Simulation summary

[r²SCAN] NiAu2Sb6 in P-31m: lattice constant a = 6.863 Å, lattice constant c = 5.464 Å, density = 8.816 g/cm³, mean distance to the nearest neighbour = 2.654 Å, shortest distance between two atoms = 2.616 Å
[r²SCAN] Ba6Sr5Ca in C2/m: lattice constant a = 12.07 Å, lattice constant b = 20.84 Å, lattice constant c = 6.964 Å, density = 3.022 g/cm³, mean distance to the nearest neighbour = 4.232 Å, mean distance from Ca to its 8 nearest neighbours = 4.219 Å
[r²SCAN] MnCoO4 in Imma, Fe_Mn center, 1 in 4: lattice constant a = 5.599 Å, lattice constant b = 5.657 Å, lattice constant c = 7.846 Å, mean distance from the doped site to its 6 nearest neighbours = 1.857 Å, change in volume per atom = -0.921 %
[r²SCAN] Mg2TiIn3S8 in R-3m: lattice constant a = 7.610 Å, lattice constant c = 18.37 Å
[GGA-PBEsol] weberite-type La3NbO7 in Pnma, Eu_La center (6-fold site), 1 in 12: lattice constant a = 7.678 Å, lattice constant b = 11.05 Å, lattice constant c = 7.635 Å, mean distance from the doped site to its 6 nearest neighbours = 2.368 Å, change in volume per atom = -0.483 %
[r²SCAN] D0c Pt3Al, Mn_Al center, 1 in 8 (remark: doubtful: the cell's symmetry or starting geometry may have kept it from a lower structure): lattice constant a = 5.501 Å, lattice constant c = 7.798 Å, mean distance from the doped site to its 12 nearest neighbours = 2.769 Å, change in volume per atom = 0.011 %
[HSE] Fr2NaInF6 in Fm-3m: lattice constant a = 9.093 Å, density = 6.165 g/cm³, mean distance to the nearest neighbour = 2.357 Å, shortest distance between two atoms = 2.098 Å
[r²SCAN] Mg2CdHgSe4 in P1, Al substituting for Hg, 1 in 4: lattice constant a = 4.314 Å, lattice constant b = 7.342 Å, lattice constant c = 7.404 Å, mean distance from the doped site to its 4 nearest neighbours = 2.421 Å, change in volume per atom = -0.404 %